First-principles data

We ran r2SCAN meta-GGA on a (0001)-oriented surface of Hf2CS MAX phase in P63/mmc, No. 194 and found that its WF is 5.19 eV. When a (011)-oriented surface of monoclinic CaSb2 in P21/m, No. 11 is calculated with DFT (PBE), the WF is 4.27 eV.